Simulation summary

Crystal	Symmetry	Case	Theory	Mean nearest-neighbour distance [Å]	Distance between the top and bottom atomic planes of the slab [Å]	Minimum nearest-neighbour distance [Å]
tetragonal Ti2FeIn(110)	No. 123	8.2 Å film	r2SCAN meta-GGA	2.576	6.721	2.359
cubic Ni6Zn2N(111)	No. 225	16.6 Å film	r2SCAN meta-GGA	2.002	14.97	1.818